Calculated properties

the reaction Ir(Cp)* → Ir* + (Cp)* on Ir(111) precovered with 3.9 N per nm² (1.03 nm² cell) was studied in optB88-vdW//rev-vdW-DF2 (remark: the same calculation in rev-vdW-DF2 missed its lab check on clean surfaces' barriers; DFT didn't follow the whole path), where its activation barrier from the adsorbed reactant equals 1.69 eV, its reverse activation barrier from the separately adsorbed products equals 0.48 eV and its energy of the transition state less that on the clean surface, both relative to the gas equals 0.59 eV.
CF3C(O)CCOH* dissociation to CF3C(O)CCO* + H* at the (100) surface of rhodium was studied in RPBE//rev-vdW-DF2, where its activation barrier from the adsorbed reactant equals 1.27 eV and its energy of the transition state relative to the gas-phase reactant equals -1.56 eV.